1. tetragonal BaSnF4, nanosheet, 1L: revPBE+D3(BJ) valence band maximum below the vacuum level 5.54 eV
2. GeS(11-20) surface (R3m, #160), d_slab = 15.0 Å: r2SCAN (remark: doubtful: it includes the strain energy of another functional's geometry) surface energy per unit area 0.11 J/m²